Computed values

Mo-doped polar orthorhombic (Pca2_1) HfO$_{2}$ with Mo on 6.25% of the cation sites and compensating vacancies on 3.12% of the cation sites, 0 GPa, one Hf$_{29}$Mo$_{2}$O$_{64}$ quasirandom supercell, lowest of the unconstrained ferroelectric switching paths found, 32 formula units by DFT-LDA (remark: not checked against measurements; the saddle is unconfirmed) → switching barrier E$_{b}$ 43.8 meV per formula unit
La:ZrO$_{2}$ (polar Pca2_1, 12.5% cation substitution, adjacent cation planes ⊥ a filled in sequence, compensating vacancies on 3.12% of O sites), stress-free Zr$_{28}$La$_{4}$O$_{62}$ supercell, uniform polarization switching through the Pbcm phase, oxygen passing through the cation planes by r2SCAN+rVV10 (remark: not checked against measurements; a more distorted form of the stress-free polar phase is lower; includes an atom's hop to another site) → switching barrier E$_{b}$ 170.3 meV per formula unit, energy difference between the reversed and initial states at fixed dopant positions 38.9 meV per formula unit, switched charge density along c divided by two (P$_{s}$) 68.9 μC/cm2
wurtzite Al$_{0.75}$Sc$_{0.25}$N alloyed with Y at 4.17% of the cation sites, 0 GPa, one Al$_{34}$Sc$_{12}$Y$_{2}$N$_{48}$ quasirandom supercell, lowest of the unconstrained ferroelectric switching paths found, 48 formula units by DFT (r2SCAN) (remark: not checked against measurements) → switching barrier E$_{b}$ 68.4 meV per formula unit
polar orthorhombic (Pca21) ZrO$_{2}$ with Gd on 12.5% of the cation sites and Nb on 12.5% of the cation sites, zero external stress, single Zr$_{24}$Gd$_{4}$Nb$_{4}$O$_{64}$ SQS cell, concerted ferroelectric switching via tetragonal geometry by HSE06 on r2SCAN+rVV10 geometries (remark: not checked against measurements) → switching barrier E$_{b}$ 15.5 meV per formula unit
magnesium- and tantalum-codoped wurtzite AlN, with 16.7% and 8.33% of cation sites occupied, respectively, (0001) thin film, -1% epitaxial strain, one Al$_{36}$Mg$_{8}$Ta$_{4}$N$_{48}$ SQS supercell, lowest unconstrained path found for ferroelectric switching of 48 f.u. by DFT (PBEsol) (remark: not checked against measurements) → switching barrier E$_{b}$ 83.3 meV per formula unit
Sc-doped polar orthorhombic Hf$_{0.5}$Zr$_{0.5}$O$_{2}$ (Pca2₁) with Sc on 6.25% of cation sites and charge-compensating vacancies on 1.56% of O sites, uniform cation-plane-crossing switching path through Pbcm (oxygen crosses), (111) film, ε$_{biax}$ = +2%, one quasirandom Hf$_{15}$Zr$_{15}$Sc$_{2}$O$_{63}$ cell by HSE06 on r2SCAN+rVV10 geometries (remark: not checked against measurements) → switching barrier E$_{b}$ 186.1 meV per formula unit
polar orthorhombic (Pca21) HfO2 with Si on 3.12% of the cation sites and uncompensated vacancies on 1.56% of the O sites, stress-free, one quasi-random Hf31SiO63 cell, uniform polarization reversal through the tetragonal structure by DFT (r2SCAN) (remark: not checked against measurements) → switching barrier E$_{b}$ 54.1 meV per formula unit, energy difference between the reversed and initial states at fixed dopant positions 13.1 meV per formula unit, switched charge density along c divided by two (P$_{s}$) 48.2 μC/cm2
Hf$_{0.5}$Zr$_{0.5}$O$_{2}$ (polar orthorhombic, Pca2_1) co-doped with Gd on 6.25% and Ge on 3.12% of cation sites, with charge-compensating vacancies on 1.56% of the O sublattice, zero external stress, single Zr$_{15}$Hf$_{14}$Gd$_{2}$GeO$_{63}$ SQS cell, concerted ferroelectric switching via tetragonal geometry by HSE06 on r2SCAN+rVV10 geometries (remark: not checked against measurements) → switching barrier E$_{b}$ 38.5 meV per formula unit
wurtzite GaN alloyed with Sc at 33.3% of the cation sites, biaxially strained (-3%) (0001) film, single Ga$_{32}$Sc$_{16}$N$_{48}$ SQS, coherent polarization reversal through the layered hexagonal phase by DFT (r2SCAN) (remark: not checked against measurements) → switching barrier E$_{b}$ 499.5 meV per formula unit, energy difference between the reversed and initial states at fixed dopant positions 0.9 meV per formula unit
wurtzite GaN with In on 16.7% of the cation sites, stress-free, one quasi-random Ga40In8N48 cell, lowest unconstrained path found for polarization reversal in 48 formula units by DFT (r2SCAN) (remark: not checked against measurements) → switching barrier E$_{b}$ 113.5 meV per formula unit
Gd-doped polar orthorhombic Hf$_{0.5}$Zr$_{0.5}$O$_{2}$ (Pca2₁) with Gd on 6.25% of cation sites and charge-compensating vacancies on 1.56% of O sites, uniform cation-plane-crossing switching path through Pbcm (oxygen crosses), (111) film, ε$_{biax}$ = -3%, one quasirandom Hf$_{15}$Zr$_{15}$Gd$_{2}$O$_{63}$ cell by HSE06 on r2SCAN+rVV10 geometries (remark: not checked against measurements) → switching barrier E$_{b}$ 137.4 meV per formula unit
Pca2₁ ZrO$_{2}$ with 6.25% Ge on the cation sites, uniform switching with polar-spacer interchange, (111) film, ε$_{biax}$ = +1%, one quasirandom Zr$_{30}$Ge$_{2}$O$_{64}$ cell by DFT (r2SCAN) (remark: not checked against measurements) → switching barrier E$_{b}$ 12.2 meV per formula unit, energy difference between the reversed and initial states at fixed dopant positions 0.0 meV per formula unit, switched charge density along c divided by two (P$_{s}$) 37.2 μC/cm2